DFT (LDA) gives CaRu2SO5 in Cm (remark: doubtful: it includes the strain energy of another functional's geometry) a ΔE_mix vs. P-31m CaRu2O6 and P-31m CaRu2S6 of 68.25 meV per atom.